At the LAK on r2SCAN geometries level, an H atom (neighbours Ga at 1.67 Å (which has 3 O), Zn at 1.70 Å (3 O); nearest O at 2.62 and 2.72 Å) at an O vacancy holding one H (charge -1; as H on metal; the missing O was bonded to 2 Ga and 2 Zn; nearest metals Zn at 1.9 Å, Ga at 2.1 Å, Ga at 2.1 Å, Zn at 2.2 Å and Zn at 3.2 Å) in amorphous GaZnO_x (Ga/Zn = 1/1) (remark: such values missed their lab check, which had only other elements; a learned potential made the glass; metals trap two of the electrons, and in HSE06 such forms are almost never as stable as charge +1) shows a ²H quadrupolar coupling constant (C_Q) of 0.067 MHz and a η (EFG) of 0.45. At the ωB97M-V//ωB97X-D3(BJ) level, the gas-phase dissociation SiF3(NCO)⁺ → SiF2(NCO) + F⁺ (remark: not checked against measurements) shows a ΔE of dissociation at 0 K of 12.60 eV. At the rev-vdW-DF2 level, a fully strained (unrelaxed in-plane) epitaxial Os layer on Au(111) (remark: the same calculation in r2SCAN+rVV10 missed its lab check on wetting) shows a formation energy per atom of monolayer 1 relative to the unstrained bulk metal (negative = wetting) of 2.30 eV, an energy cost per atom of growing monolayer 2 from strain-free bulk metal of -0.32 eV, an energy cost per atom of growing monolayer 3 from strain-free bulk metal of 0.17 eV, an areal energy cost of depositing the first monolayer from the bulk metal (negative if favorable) of 4.98 J/m², a first-layer binding energy per atom with respect to isolated gas-phase atoms (positive if bound) of 6.41 eV and a subsurface burial energy of the first monolayer, per atom (negative if burial is favored) of -0.59 eV. According to r2SCAN+rVV10, the reaction [C2H6N]* + HfCl4 → Cl* + [C2H6N]HfCl3 at a full inhibitor layer of (dimethylamino)trimethylsilane (bound by SiMe3(NMe2) → SiC3H9* + C2H6N*; 1.3 per nm²) on bare C54-TiSi2(001) (1.57 nm² cell) (remark: not checked against measurements; from a constrained structure, not a true saddle; the slab has a lower form; the top may be a constrained point on the way into the layer) has an ETS relative to the separated reactants of -0.64 eV. According to DFT-r2SCAN, the 12 non-hydroxyl O atoms (those within 4 Å of the defect) at interstitial H (charge +1; as a hydroxyl; nearest metals In at 2.4 Å, In at 2.6 Å, In at 2.8 Å, In at 2.9 Å and In at 3.4 Å) in a-In–Ga–Zn–O with cation ratio In:Ga:Zn = 3:1:2 (remark: not checked against measurements; a learned potential made the glass; without the cell's charged background, about 0.2 eV higher per unit of positive charge) has an average defect-induced change in the initial-state O 1s binding energy of the same atoms of -0.01 eV. At the one-shot HSE06 on r2SCAN+rVV10 orbitals and geometries level, a slab model of the orthorhombic Pca21 ZrO2 (111) surface (free-standing, 5 cation layers) (polar axis c, with 1 × (OH⁻ added on the positive face and H⁺ added on the negative face) per 46 Å² cell) (remark: this method missed its lab check; sensitive to the arrangement of H; the k-mesh can miss a band edge) shows an ionization energy (IE) from the bulk VBM at the face with positive polarization charge of 7.60 eV and an ionisation potential from the bulk valence band maximum at the negatively polarised face of 7.21 eV. According to HSE06 on r2SCAN geometries, SnO2:Cl (P42/mnm, 3.12% of the O sublattice, [Cl] = 1.7×10²¹ cm⁻³) (periodic array of neutral dopants, at the undoped r2SCAN lattice, site symmetry mm2, no spin-orbit coupling) (remark: not checked against measurements; another form is close in energy, and other methods may prefer it) has a number of conduction-band electrons per donor of 1. According to rev-vdW-DF2//r2SCAN+rVV10, the reaction Zn(CH3)2(g) → ZnCH3* + CH3* (dissociative adsorption; ZnCH3 goes to the As atom and CH3 to the Ga atom) at two top atoms that surface each other across a trough (bare Ga and bare As) on clean GaAs(110) surface (1.35 nm² cell) (remark: r2SCAN+rVV10 missed its lab check on barriers) has an energy barrier measured from the adsorbed state of 0.09 eV, an ETS relative to separated reactants of -0.38 eV, a reverse barrier of 0.25 eV and a max(Ej − Ei) over all states i and later states j of the reaction path of 0.09 eV.